## amorphous form of InGaZnO$_4$, Ga atom (bonded to 4 O; to 5 O without the defect; 2.26 Å from the defect) at an O vacancy (charge +2; the missing O was bonded to 2 Ga and 1 Zn; nearest metals Zn at 1.6 Å, Ga at 2.3 Å, Ga at 2.3 Å, Ga at 2.6 Å and Ga at 3.2 Å)
r2SCAN meta-GGA results
remark: such values missed their lab check; a learned potential made the glass
⁷¹Ga quadrupole coupling C_Q (eQV_zz/h): 24.5 MHz
EFG asymmetry parameter η: 0.79

## amorphous form of Ga$_2$O$_3$, Ga atom (bonded to 4 O; to 5 O without the defect; 3.85 Å from the defect) at an O vacancy (charge 0; the missing O was bonded to 3 Ga; nearest metals Ga at 1.5 Å, Ga at 1.6 Å, Ga at 2.5 Å, Ga at 3.3 Å and Ga at 3.3 Å)
LAK on r²SCAN geometries results
remark: such values missed their lab check; a learned potential made the glass
⁷¹Ga quadrupole coupling C_Q (eQV_zz/h): 22.9 MHz